First-principles data

Compound, Space group, Theory, Remark, Result
MgHgCdS3, P3m1, PET-OMAD-S (machine-learned potential), -, volume 24 Å³ per atom
Y2Ru3Au, R-3m, SCAN, doubtful: it includes the strain energy of another functional's geometry, formation energy -0.5 eV per atom